{"compound": "monoclinic AuGaV6", "space_group": "C2/m", "method": "r2SCAN", "net spin moment (with spin-orbit coupling) [μB per formula unit]": 0.52}
{"compound": "tetragonal LaSb2Sn", "space_group": "P4/nmm", "system": "119Sn Mössbauer spectrum", "method": "r²SCAN+rVV10", "isomer shift against CaSnO3 or SnO2 (Sn) [mm/s]": 2.93, "quadrupole splitting (Sn) [mm/s]": -0.64, "field gradient Vzz (Sn) [×10²¹ V/m²]": 7.78, "field gradient's asymmetry (Sn)": 0.00}